ZrVGa (P4/nmm) / HSE06 / lowest optical phonon at the zone centre (negative if imaginary) 108.3 cm⁻¹